Simulation summary

Within r2SCAN+rVV10, 3C-SiC (remark: doubtful: it includes the strain energy of another functional's geometry) is found to have a total-energy difference E − E_P3m1 of -0.21 meV atom⁻¹.